Computed values

compound & case & functional & remark & log10 of the uptake rate on TiN(100) over that on SiO2 (250 °C) & log10 of the uptake rate on TiN(100) over that on SiO2 (350 °C) \\
\hline
bare TiN(100) vs. amorphous SiO$_2$ (4.1 OH nm⁻²) & initial uptake of (2,4-dimethylpentadienyl)(ethylcyclopentadienyl)ruthenium after the inhibitor ethanol (100 Pa; a layer with a one-molecule gap in each cell wherever it stays), precursor partial pressure 10 Pa & transition-state theory on r2SCAN+rVV10 (no better than guessing on published processes) & this method missed its lab check on sticking probabilities; first steps on ideal surfaces, not a film's selectivity; one patch of a glass that a learned potential made; the slab has a lower form; this approach missed its lab check on selectivity; uptake on SiO2 is rough; uptake on TiN(100) is rough & -31.6 & -27.5 \\